Compound	Space group	System	Theory	Remark	Result	experiment
trigonal BiI6KMg	P312	+1.5% isotropic strain within the (0001) plane	HSE06	-	strain perpendicular to the (0001) plane -1.919 %	-
rhombohedral Br6CsI	R-3	-	PET-MAD-S 1.6 (machine-learned potential)	-	atomic volume 36.9 Å^3/atom	-
trigonal OZn	P3m1	+3.6% isotropic strain within the (0001) plane	HSE06	-	calculated Eg^dir 2.395 eV; median photon energy hν for optical transitions 9.701 eV	unstrained OZn (wurtzite, P63mc): band gap 3.37 eV
monoclinic AgLa3O6	P2/m	lattice fixed to that of La3CuO6	HSE06	-	calculated Eg^dir 2.669 eV	-
In3Al2PSb4	C2	-1.5% biaxial strain in the (001) plane	GW (G0W0@r2SCAN)	-	calculated Eg^dir 1.388 eV	-
rhombohedral Br6In2RbY	R3	-	PBEsol	-	hole effective mass (harmonic mean over directions) 1.042 m0	-
tetragonal NbO6V2	P42/mnm	-	PBEsol	-	atomic volume 10.4 Å^3/atom	-
tetragonal Ag2NiSn	P4/nmm	-	vdW-DF-C09	-	formation energy from the elements -0.01 eV per atom	-
Ir3Zn4	R-3m	-	PET-OMat-S (machine-learned potential)	-	formation energy from the elements -0.05 eV per atom	-
monoclinic C2Li2N2OS	Pm	-	HSE06+D3(BJ)	doubtful	hole effective mass (harmonic mean over directions) 0.963 m0	-
monoclinic As5Ga6P	C2	-	PBEsol	-	calculated energy band gap 0.63 eV	-
rhombohedral CaCl6Ti	R-3	-	HSE06	-	calculated Eg^dir 3.507 eV; G_VRH 12.18 GPa; aggregate Young's modulus Y (VRH) 29.34 GPa; C11 29.83 GPa; C12 2.66 GPa; C13 12.94 GPa	-